r2SCAN+rVV10 gives P3121 GeO2(10-10) on Cmc21 Ca3Ti2O7(110) a minimum atom–atom distance between film and substrate of 1.75 angstrom.

r2SCAN+rVV10 gives Fm-3m SrO (100) covered by P4/mbm V3B2 (100) (remark: this method failed a lab check: work of separation) a W_sep of 2.09 J m-2.